Computed values

At the DFT (r2SCAN) level, a (105) slab of silver copper aluminum sulfide AgCuAl2S4 [No. 121] shows a surface energy γ of 0.58 J/m².
At the r²SCAN+rVV10 level, Li2BiSbSeS3 [R3m] shows a theoretical VBM–CBM gap of 1.28 eV.
At the hybrid DFT (HSE06) level, MoB2O6 [C2] shows an average volume per atom of 15.3 A^3/atom.
According to DFT (r2SCAN), the iridium telluride IrTe2 [No. 10] (wavelength: 1550, thickness: 10) has a minimum plasma frequency over polarization directions of 1.45 eV, an intermediate principal plasma energy normalized to the largest of 0.57, a R(1550 nm) of 55 %, a plasmonic quality factor −ε_1/ε_2 at 1550 nm of 0.00, a L* value of 76 and a colour coordinate a* of -2.
According to DFT (r2SCAN), Ti4NbCN4 [No. 139] has a shear modulus of 200 GPa and a Young's modulus of 490 GPa.
At the the Boltzmann equation for a metal (r²SCAN, scaled by Ziman's formula, with PBEsol's spin-orbit correction) level, the Mg-Ta-Re-Au compound Mg3Ta4ReAu4 [No. 123] (spin-orbit: if heavy) shows an electrical resistivity due to phonon scattering at 77 K in the Ziman approximation, using r2SCAN with any correction for spin-orbit interaction of 8.68 μΩ cm.
According to DFT (r2SCAN), ordered Mg0.5Zn0.5S [No. 156] has a theoretical VBM–CBM gap of 3.04 eV.
At the DFT (LDA) level, the Y-Cu-Ga compound YCu2Ga [No. 225] shows a heat of formation of -0.35 eV/atom.
According to r²SCAN, for the best-conducting or the mean polarisation, the Ti-W-Re compound TiW6Re3 [No. 123] (remark: above a zero of ε1 at 0.45 eV that is too damped to count) has an energy ħω_pl of the lowest plasma resonance (highest-conductivity or mean polarisation) of 16.06 eV.
At the derived from AMSET without the carriers' screening of phonons (r²SCAN's bands fitted to HSE06's, with spin-orbit coupling), and from the phonons' Boltzmann equation (r²SCAN) level, the lithium thallium telluride LiTlTe2 [No. 122] (temperature: 300) shows a figure of merit zT at 600 K and optimal hole doping, with κ_l scaled from its 300 K value of 0.46.
According to DFT (r2SCAN), the magnesium aluminum tantalum oxide MgAl2Ta2O9 [No. 9] has a shear modulus of 101 GPa and a Young's modulus of 256 GPa.
At the r²SCAN, of the electrons alone, at long wavelengths level, the sodium lithium zinc telluride NaLiZnTe2 [No. 156] shows a birefringence Δn of 0.156 and an index of refraction (n) of 2.453.
According to r²SCAN+U, FeRh15O24 [Pc] has a density of 8.12 g cm⁻³ and a decomposition energy ΔE_d (compound minus competing phases) of 8 meV per atom.
According to DFT (r2SCAN), Li2MgAg [Fm-3m] has a heat of formation of -0.11 eV/atom.
According to r²SCAN+U, Ca2AgNi2V2O8(AsO4) [No. 142] has a bulk modulus K of 117 GPa.
At the r²SCAN+U level, the tantalum vanadium oxide Ta2V4O9 [No. 167] shows an average volume per atom of 10.8 A^3/atom.
At the hybrid DFT (HSE06) level, SrB2O4 [No. 167] shows a theoretical VBM–CBM gap of 6.75 eV.
At the r²SCANh level, Lu2W3O12 [P-421m] shows a heat of formation of -2.80 eV/atom.
At the r²SCAN+rVV10 level, Po2Te3 [R-3m] shows an average volume per atom of 33.6 A^3/atom.
At the AMSET (r²SCAN's bands fitted to HSE06's, with spin-orbit coupling) level, GeO2 [No. 141] (temperature: 300, bands: hse06, carriers: electrons, doping: 19) shows an n-type carrier mobility at 300 K computed with AMSET of 349 cm2/V·s, a second-best-axis μ_n at 300 K computed with AMSET of 359 cm2/V·s, a relative contribution of polar optical phonons to electron scattering in the pure crystal at 300 K of 86 %, an intrinsic electron–polar-phonon scattering rate at 300 K of 14.3 per ps, an AMSET carrier mobility at an n-type doping level of 10¹⁹ cm⁻³ and T = 300 K of 160 cm2/V·s and an electron conductivity σ_n at 300 K (10¹⁹ electrons/cm³, AMSET) of 257 S/cm.
At the DFT (r2SCAN) level, the platinum tin oxide PtSnO4 [No. 18] shows a heat of formation of -1.23 eV/atom.
According to r²SCAN+U, the vanadium tungsten oxide V4W5O25 [No. 82] (remark: without LO-TO splitting) has an ω_max(Γ) of 1068 cm⁻¹.
According to strained cells' stresses (r²SCAN+rVV10), Se5S [No. 13] (temperature: 600, bands: hse06, carriers: electrons, doping: 19) has a P-wave modulus (AMSET input) of 30 GPa.
At the DFT (r2SCAN) level, ordered Sc0.25Ga0.75N [No. 8] shows a maximum electromechanical coupling coefficient k_t² of 3.4 %, a maximum longitudinal piezoelectric coefficient d_33 of 5.7 pC/N, an e_33,max of 1.02 C/m², a max. clamped-film piezoelectric constant e31,f of 0.92 C/m², a maximum longitudinal piezoelectric voltage coefficient of 50.5 mV m/N and a (e31,f²/ε)_max of 7.8 GPa.
At the r²SCAN+rVV10 level, Mn4Sb2S7 [No. 2] shows a heat of formation of -0.76 eV/atom.
According to DFT (r2SCAN), a (110) slab of Li2GeV2O8 [No. 81] (remark: perhaps lowered by a distortion) has a surface energy γ of 0.93 J/m².
According to r²SCAN with the gap of HSE06, with independent particles, wolframite-type ScTaO4 has a highest principal refractive index n_max (λ → ∞) of 2.12 and a single-oscillator energy E_0 of 9.2 eV.
According to r²SCAN+rVV10, the lead zirconium sulfide PbZrS3 [No. 62] (temperature: 300) has a largest eigenvalue of κ_lat (r2SCAN, phonon BTE, T = 300 K) of 1.40 W/(m·K), a lattice contribution to the thermal conductivity at 300 K (directional average, single isotope per element, r2SCAN + BTE) of 1.34 W/(m·K), a four-phonon scattering fraction for heat-carrying modes at 300 K from the Boltzmann transport equation with r2SCAN of 23.1 %, a r2SCAN BTE mean free path Λ_50 at 50% thermal conductivity accumulation at 300 K of 3.6 nm, a r2SCAN phonon thermal conductivity in the a direction at 300 K from Boltzmann transport theory of 1.40 W/(m·K) and a component of the lattice thermal conductivity tensor along b at 300 K (DFT-r2SCAN, BTE) of 1.27 W/(m·K).
At the DFT (r2SCAN) level, the (0001) surface of Ti3Ag3C2 [R-3m] shows a surface energy γ of 0.86 J/m².
According to DFT (r2SCAN), Zr4O5N2 [Aea2] has an average volume per atom of 12.1 A^3/atom.
According to r²SCAN+D4, the yttrium bismuth telluride Y2Bi2Te3 [No. 166] has a shear modulus of 14 GPa and a Young's modulus of 35 GPa.
According to r²SCAN, from the Fermi surface, the In-Sn compound In6Sn5 [No. 139] has an average plasma frequency ω_p of 8.62 eV.